Computed values

With DFT-LDA, we obtain for a Cl-for-O substitution (site 3 of 6) in trigonal La3YO6 (P3m1, No. 156) (1 in 18) a lattice constant a of 3.857 Å, a lattice constant c of 11.94 Å, a mean distance from the doped site to its 6 nearest neighbours of 2.887 Å and a change in volume per atom of 3.182 %.
With GGA-PBEsol, we obtain for a Cl-for-S substitution (site 1 of 5) in a sheet of TiSn4S10 (10% Cl) a lattice constant a of 3.592 Å, a lattice constant b of 31.96 Å, a height between the outermost atoms of 3.024 Å, a mean distance from the doped site to its 3 nearest neighbours of 2.648 Å and a change in area per atom of 2.057 %.
Calculations on monoclinic Hf3Ti2MoN6 (Pm, No. 6) with r2SCAN meta-GGA yield a lattice constant a of 5.449 Å, a lattice constant b of 3.117 Å, a lattice constant c of 7.543 Å and a β of the conventional cell of 90.04 °.
With GGA-PBE, we obtain for an As-for-Si substitution in cubic V6GaSi (Pm-3, No. 200) (1 in 4) a lattice constant a of 4.749 Å, a mean distance from the doped site to its 12 nearest neighbours of 2.669 Å and a change in volume per atom of 0.325 %.